Computed values

At the DFT-PBEsol level, Y3ScSi6N8O6 (space group Cm) shows an a of 10.63 Å, a b of 10.71 Å, a lattice parameter c of 4.843 Å, a mass density of 4.147 g/cm3, a ⟨d_NN⟩ of 1.783 Å and a ∠(a, c) of the conventional cell of 90.57 deg.
According to DFT-PBE, cubic BaZrO3 (space group Pm-3m) has an a of 4.236 Å, a mass density of 6.042 g/cm3, a ⟨d_NN⟩ of 2.293 Å, a minimum first-shell coordination distance d_min of Ba of 2.995 Å and a longest Ba bond length in the first coordination shell of 2.995 Å. As measured, it has a = 4.193 Å (cubic perovskite) and a density of 6.23 g/cm³ (cubic perovskite, theoretical density).
At the DFT-PBEsol level, Li2PdH4 (space group I4/mmm) shows an a of 4.771 Å, a lattice parameter c of 5.568 Å, a mass density of 3.257 g/cm3 and a ⟨d_NN⟩ of 1.798 Å.
According to DFT-r2SCAN, ordered Ta0.5Nb0.5N (space group Pmmn) has an a of 3.081 Å, a b of 4.343 Å, a lattice parameter c of 6.409 Å, a mass density of 11.69 g/cm3 and a ⟨d_NN⟩ of 2.189 Å.